DFT results

Compound	System	Method	Remark	H binding energy relative to interstitial H 6.9 Å into a-InGaZn4O7, positive if bound, E_F at midgap of a-InGaZn4O7 [eV]
N_O with added H near the a-Al2O3/a-InGaZn4O7 interface	0.3 Å deep in a-Al2O3, measured from interface 1	HSE06	one site in one model; includes a wider rearrangement of the stack; not checked against measurements	0.32